## bare Mo(110), surface Mo atom (bonded to 10 Mo, and to C of the adsorbate; level with the adsorbate-free surface's top heavy atom; one of 2 alike) beside reacted GaEt3 (split into C4H10Ga (on Mo) and C2H5 (on Mo)), coverage 0.89 per nm²
RPBE ΔSCF on r2SCAN+rVV10 geometries results
remark: its lab check passed, but had no case like this; other products may be lower
Mo 3d5/2 binding energy (referenced to the Fermi level, calibrated to one measured line): 227.71 eV
Mo 3d5/2 core-level shift with respect to the substrate line: -0.18 eV